Formula, System, Method, Remark, Result
the reaction AlH2(EtCp)* → AlH2* + (EtCp)* on Al-terminated NiAl(100), -, harmonic transition-state theory on r2SCAN+rVV10//rev-vdW-DF2, "the same calculation in rev-vdW-DF2 missed its lab check on barriers; the barrier may be far too high, as the top wasn't joined to the reactant; no saddle, as the path falls straight to the products", "log₁₀(k_−1/s⁻¹), reverse step, per site with θ = 1 for each reacting adsorbate, T = 300 °C 4.7; log10 of the reactive sticking coefficient at 300 °C 0.0"
amorphous In-Ga mixed oxide with a molar In-to-Ga ratio of 1:5, "Ga atom (neighbours O at 1.81, 1.83, 1.84 and 1.86 Å; nearest metal Ga at 3.01 Å; 2.16 Å from the defect) at interstitial H (charge +1; as a hydroxyl; nearest metals Ga at 2.2 Å, Ga at 2.5 Å, In at 2.6 Å, Ga at 2.8 Å and Ga at 3.0 Å)", LAK on r2SCAN geometries, such values missed their lab check; a learned potential made the glass, ⁷¹Ga NMR quadrupolar coupling parameter C_Q -13.1 MHz; asymmetry ηQ of the quadrupole coupling tensor 0.74